First-principles data

compound & symmetry & system & theory & surface energy σ [J/m²] \\
\hline
Sb2Se2S & Pnma & (100) surface & r2SCAN+rVV10 & 0.23 \\